DFT results

Calculations on Er on Ge's site in Ge4SeS3 (P-1) (an ordered alloy, on the 2i site with 3 S neighbours at a mean 2.44 Å) with HSE06 hybrid DFT yield a distance from the Er atom to its nearest neighbour, S (charge +1) of 2.70 Å and a displacement of the Er atom from the lattice site (charge +1) of 0.44 Å.